DFT results

Crystal	Space group	Theory	Remark	Result
C15H11I2MnN3	#15	r2SCAN+rVV10	-	electron density of states mass 7.6 m_e; effective density of conduction states at 300 K 5.3e+20 per cm³; distance to the next conduction band of its spin 0.14 eV; hole density of states mass 21 m_e; effective density of valence states at 300 K 2.4e+21 per cm³; distance to the next valence band of its spin 0.63 eV
IrGaAl	#62	r2SCAN meta-GGA	-	mean interband ε2 from 800 to 2500 nm 6.8
Ba10Sb4O3	#139	r2SCAN+rVV10	-	unscreened plasma energy of free electrons 2.11 eV; least unscreened plasma energy over polarisations 1.04 eV; lowest plasmon 1.20 eV; width of clear window above plasmon 0.00 eV; sunlight absorbed by an opaque piece 68 %; daylight through a 10 nm film 57 %
CrNi9Si2	#123	r2SCAN meta-GGA	-	reflectance (450 nm) 62 %; reflectance (550 nm) 64 %; reflectance (633 nm) 68 %; reflectance (650 nm) 68 %
K2LiNp2S6	#12	r2SCAN+rVV10	-	distance to the next valence band of its spin 0.26 eV
HfTi5Zn4	P4/mmm	r2SCAN meta-GGA	-	bulk modulus 121 GPa
SrBiO3	R-3c	r2SCAN meta-GGA	-	nearest neighbours (Bi–O) 2.20 Å; nearest neighbours (Sr–O) 2.50 Å
D022 ZrAl3	-	r2SCAN meta-GGA	-	states at the Fermi level per eV per atom of its element (Zr 4d) 0.74; states at the Fermi level per eV per atom of its element (Al 3p) 0.14
Sc2AlVO6	#146	HSE06 hybrid DFT	-	computed band gap 3.08 eV
Ba2Ag3ZnSn4	#115	r2SCAN meta-GGA	-	colour CIELAB (L*) 73; colour CIELAB (a*) -3; colour CIELAB (b*) -4; colour CIELAB (C*) 5
Na2CuVF7	#62	r2SCAN+U	-	electrons per atom (filled shells, Cu 3d) 9.1; band centre from the valence band top (filled shells, Cu 3d) -2.50 eV; electrons per atom (filled shells, V 3d) 2.9; band centre from the valence band top (filled shells, V 3d) -2.58 eV; electrons per atom (filled shells, F 2p) 5.7; band centre from the valence band top (filled shells, F 2p) -4.94 eV
La5InSe8	I-4	r2SCAN+rVV10	-	hole mass (in the ab plane) 0.62 m_e; hole mass (along c) 1.4 m_e
NiRh3Pt4	#12	r2SCAN meta-GGA	-	net magnetic moment 0.35 μB/atom
Ba2Au3ZnIn4	#115	r2SCAN meta-GGA	-	volume 26.2 Å³/atom
C12H16CuN2O8	P-1	r2SCAN+rVV10	-	effective density of valence states at 300 K 6e+20 per cm³; distance to the next valence band of its spin 0.81 eV; distance to the valence top of the other spin 0.19 eV
LiBa4Pa3S12	#229	r2SCAN + spin-orbit coupling	-	r2SCAN gap with the coupling 1.66 eV
Sr2InTaO6	#12	r2SCAN meta-GGA	-	field gradient Vzz (Sr) -4.38 ×10²¹ V/m²; field gradient's asymmetry (Sr) 0.50; quadrupole coupling size (Sr) 32.3 MHz; highest NQR line (Sr) 5.28 MHz; field gradient Vzz (In) -1.27 ×10²¹ V/m²; field gradient's asymmetry (In) 0.49
Y4Bi3Se	#65	r2SCAN+rVV10	-	computed band gap with spin-orbit coupling 0.00 eV
LaMg4Cu2	#136	r2SCAN meta-GGA	-	unscreened plasma energy of free electrons 3.69 eV; least unscreened plasma energy over polarisations 3.25 eV; lowest plasmon 11.32 eV; plasmonic quality −ε1/ε2 at 633 nm 0.66; sunlight absorbed by an opaque piece 29 %; daylight through a 10 nm film 24 %
Pd3S2	#15	r2SCAN meta-GGA	-	resistivity times mean free path along worst axis 36.8 ×10⁻¹⁶ Ω m²
CuAuTeSe3	#11	r2SCAN meta-GGA	-	elastic constant (C11) 29.9 GPa; elastic constant (C12) 26.3 GPa; elastic constant (C13) 22.7 GPa; elastic constant (C22) 80.7 GPa; elastic constant (C23) 16.9 GPa; elastic constant (C33) 122 GPa
Ca2Ga2O2Se3	#164	r2SCAN+rVV10	-	gap slope with pressure 24.4 meV/GPa; computed gap slope with log volume -0.94 eV; computed least direct gap slope with log volume -0.94 eV; hydrostatic bulk modulus 38.6 GPa
BiTa7O19	#182	r2SCAN meta-GGA	elastically unstable	elastic constant (C11) 246 GPa; elastic constant (C12) 277 GPa; elastic constant (C13) 103 GPa; elastic constant (C33) 394 GPa; elastic constant (C44) 74.7 GPa
Ba6Mn5O15	#155	r2SCAN+U	-	elastic constant (C11) 168 GPa; elastic constant (C12) 75.3 GPa; elastic constant (C13) 50.2 GPa; elastic constant (C33) 258 GPa; elastic constant (C44) 39.0 GPa; elastic constant (C14) -1.0 GPa